Simulation summary

When the reaction Hf(OCH3)3* + F* + Si(CH3)3(OCH3)(g) → Hf(OCH3)4* + SiF(CH3)3(g) at a top Hf atom (originally bonded to 6 F; already out on the surface, 6.3 Å from its lattice site) on fluorinated monoclinic HfO2(-111) surface at a F coverage of 18.3 nm⁻² (with surface reconstruction, 1.31 nm² surface cell) is calculated with HSE06-D3(BJ)//r2SCAN+rVV10 (remark: not checked against measurements; includes a rearrangement of the surface; the surface has many rebuilt forms, and lower ones may exist; the surface is metastable, as it has a lower form), the reaction energy for uptake of the ligand is -0.32 eV.
We ran r2SCAN+rVV10 on the reaction Sn(Me2amd)* + F* + H(Me2amd)(g) → Sn(Me2amd)2* + HF(g) (Me2amd = N,N'-dimethylacetamidinate) at a top Sn atom (originally bonded to 5 O and 1 F) on fluorinated (110) face of rutile-phase SnO2 carrying 9.3 fluorine atoms per square nanometer (simulation cell with a 1.29 nm² cross-section parallel to the surface) (remark: not checked against measurements; a state may be metastable; sensitive to the slab's thickness) and found that its reaction energy for uptake of the ligand is 0.66 eV.
When the reaction Zr(NH2)2* + F* + NH3(g) → Zr(NH2)3* + HF(g) at the added Zr atom (originally bonded to 6 F) on β-ZrF4(100) with one added ZrF4 unit (1.54 nm² cell) is calculated with HSE06-D3(BJ)//r2SCAN+rVV10 (remark: not checked against measurements; a state may be metastable), the reaction energy for uptake of the ligand is 0.73 eV.
When the reaction Hf* + F* + SiH4(g) → HfH* + SiH3F(g) at a top Hf atom (originally bonded to 6 F) on amorphous HfOF2 model (simulation cell with a 1.39 nm² cross-section parallel to the surface) is calculated with r2SCAN+rVV10 (remark: not checked against measurements; one site of one small amorphous model), the reaction energy for uptake of the ligand is 1.11 eV.
We ran r2SCAN+rVV10 on the reaction Mn* + Cl* + iPrOH(g) → Mn(OiPr)* + HCl(g) at a top Mn atom (originally bonded to 5 Cl) on MnCl2(10-14) (1.58 nm² cell) (remark: not checked against measurements) and found that its reaction energy for uptake of the ligand is 0.48 eV.
We ran RPBE//r2SCAN+rVV10 on the reaction Ni* + F* + H2(g) → NiH* + HF(g) at a top Ni atom (originally bonded to 5 F) on NiF2(110) surface (simulation cell with a 1.20 nm² cross-section parallel to the surface) (remark: not checked against measurements) and found that its reaction energy for uptake of the ligand is 0.43 eV.
When the reaction Zn* + F* + SiCl4(g) → ZnCl* + SiFCl3(g) at a top Zn atom (originally bonded to 5 F) on ZnF2(101) surface (simulation cell with a 1.32 nm² cross-section parallel to the surface) is calculated with ωB97M-V//r2SCAN+rVV10 (remark: not checked against measurements), the reaction energy for uptake of the ligand is -0.91 eV.
When the reaction Hf(OCH3)2* + F* + CH3OH(g) → Hf(OCH3)3* + HF(g) at the added Hf atom (originally bonded to 6 F) on HfF4 (100) with one HfF4 unit added (simulation cell with a 1.52 nm² cross-section parallel to the surface) is calculated with r2SCAN+rVV10 (remark: not checked against measurements), the reaction energy for uptake of the ligand is 0.19 eV.
We ran HSE06-D3(BJ)//r2SCAN+rVV10 on the reaction Sn(dmae)* + F* + Hdmae(g) → Sn(dmae)2* + HF(g) (dmae = 2-dimethylaminoethoxide) at a top Sn atom (originally bonded to 6 F) on SnF4(001) surface (simulation cell with a 1.65 nm² cross-section parallel to the surface) (remark: not checked against measurements) and found that its reaction energy for uptake of the ligand is 0.00 eV.
When the reaction Al* + F* + C2H6(g) → Al(C2H5)* + HF(g) at a top Al atom (originally bonded to 6 F) on α-AlF3(01-12) at its sixfold site (1.92 nm² cell) is calculated with HSE06-D3(BJ)//r2SCAN+rVV10 (remark: not checked against measurements), the reaction energy for uptake of the ligand is 2.03 eV.
When the reaction Sc(C2H5)2* + F* + C2H6(g) → Sc(C2H5)3* + HF(g) at a top Sc atom (originally bonded to 5 F) on ScF3(100) (5-fold-coordinated site) (simulation cell with a 1.62 nm² cross-section parallel to the surface) is calculated with HSE06-D3(BJ)//r2SCAN+rVV10 (remark: not checked against measurements; includes a rearrangement of the surface), the reaction energy for uptake of the ligand is 3.18 eV.
When the reaction Mg* + F* + Al(CH3)3(g) → Mg(CH3)* + AlF(CH3)2(g) at a top Mg atom (originally bonded to 3 O and 3 F) on fluorinated MgO(111), with 13.1 F per nm² (simulation cell with a 1.22 nm² cross-section parallel to the surface) is calculated with r2SCAN+rVV10 (remark: not checked against measurements), the reaction energy for uptake of the ligand is 1.01 eV.
We ran ωB97M-V//r2SCAN+rVV10 on the reaction Ga(OCH3)* + F* + Si(CH3)3(OCH3)(g) → Ga(OCH3)2* + SiF(CH3)3(g) at a top Ga atom (originally bonded to 6 F) on GaF3(01-12) at its sixfold site (2.01 nm² cell) (remark: not checked against measurements; a state may be metastable) and found that its reaction energy for uptake of the ligand is -0.60 eV.
We ran RPBE//r2SCAN+rVV10 on the reaction La* + Hacnac(g) → La(acnac)* + H* (on O) (acnac = 4-iminopent-2-en-2-olate) at a top La atom (originally bonded to 6 O) on pristine hexagonal La2O3(0001) (simulation cell with a 1.20 nm² cross-section parallel to the surface) (remark: not checked against measurements) and found that its reaction energy for uptake of the ligand is 0.12 eV.
We ran ωB97M-V//r2SCAN+rVV10 on the reaction Y(OCH3)* + CH3OH(g) → Y(OCH3)2* + H* (on O) at a top Y atom (originally bonded to 5 O) on (111)-oriented bixbyite Y2O3 with a clean surface (simulation cell with a 1.94 nm² cross-section parallel to the surface) (remark: not checked against measurements; a state may be metastable) and found that its reaction energy for uptake of the ligand is -1.79 eV.
We ran RPBE//r2SCAN+rVV10 on the reaction GaBr* + F* + HBr(g) → GaBr2* + HF(g) at a top Ga atom (originally bonded to 3 N and 3 F) on GaN(0001), with three F for every four top Ga atoms (1.40 nm² cell) (remark: not checked against measurements; a state may be metastable; the polar slab has an unscreened field) and found that its reaction energy for uptake of the ligand is -0.35 eV.
We ran HSE06-D3(BJ)//r2SCAN+rVV10 on the reaction CoI* + Cl* + HI(g) → CoI2* + HCl(g) at the added Co atom (originally bonded to 4 Cl) on CoCl2 (10-14) with one CoCl2 unit added (simulation cell with a 1.49 nm² cross-section parallel to the surface) (remark: not checked against measurements) and found that its reaction energy for uptake of the ligand is -0.34 eV.
When the reaction Pd* + THF(g) → Pd(THF)* at a top Pd atom (originally bonded to 4 Cl) on (110) surface of α-PdCl2 (simulation cell with a 1.55 nm² cross-section parallel to the surface) is calculated with r2SCAN+rVV10 (remark: not checked against measurements; a state may be metastable), the reaction energy for uptake of the ligand is -0.08 eV.
We ran rev-vdW-DF2//r2SCAN+rVV10 on the reaction AlCl3* + CH3CN(g) → AlCl3(CH3CN)* at a top Al atom (originally bonded to 3 O) on bare alpha-Al2O3(0001) (simulation cell with a 1.37 nm² cross-section parallel to the surface) (remark: not checked against measurements; a state may be metastable) and found that its reaction energy for uptake of the ligand is 1.42 eV.
We ran HSE06-D3(BJ)//r2SCAN+rVV10 on the reaction Cu* + Cl* + H2(g) → CuH* + HCl(g) at a top Cu atom (originally bonded to 3 Cl) on CuCl(110) surface (simulation cell with a 1.60 nm² cross-section parallel to the surface) (remark: not checked against measurements; the whole slab distorted, so it may not be the real surface) and found that its reaction energy for uptake of the ligand is 0.50 eV.
When the reaction Pb(C2H5)* + F* + Zn(C2H5)2(g) → Pb(C2H5)2* + ZnF(C2H5)(g) at a top Pb atom (originally bonded to 7 F) on β-PbF2 (111) surface (simulation cell with a 1.35 nm² cross-section parallel to the surface) is calculated with ωB97M-V//r2SCAN+rVV10 (remark: not checked against measurements; a state may be metastable; includes a rearrangement of the surface; may include a rearrangement of the surface), the reaction energy for uptake of the ligand is 1.17 eV.
We ran r2SCAN+rVV10 on the reaction Ti(SCH3)3* + CH3SH(g) → Ti(SCH3)4* + H* (on O) at a top Ti atom (originally bonded to 5 O) on bare rutile TiO2(110) (1.15 nm² cell) (remark: not checked against measurements; a state may be metastable; sensitive to the slab's thickness) and found that its reaction energy for uptake of the ligand is -0.51 eV.
We ran RPBE//r2SCAN+rVV10 on the reaction Fe(hfac)2* + F* + Hhfac(g) → Fe(hfac)3* + HF(g) at a top Fe atom (originally bonded to 5 F) on FeF3(01-12) (5-fold-coordinated site) (simulation cell with a 1.33 nm² cross-section parallel to the surface) (remark: not checked against measurements; a state may be metastable; crowded by its periodic images) and found that its reaction energy for uptake of the ligand is 0.78 eV.
When the reaction Sr(C2H5)* + F* + C2H6(g) → Sr(C2H5)2* + HF(g) at a top Sr atom (originally bonded to 7 F) on SrF2(111) (1.29 nm² cell) is calculated with r2SCAN+rVV10 (remark: not checked against measurements), the reaction energy for uptake of the ligand is 3.31 eV.
When the reaction Hf* + en(g) → Hf(en)* (en = ethylenediamine) at a top Hf atom (originally bonded to 6 F) on HfF4(100) surface (simulation cell with a 1.52 nm² cross-section parallel to the surface) is calculated with rev-vdW-DF2//r2SCAN+rVV10 (remark: not checked against measurements), the reaction energy for uptake of the ligand is -2.61 eV.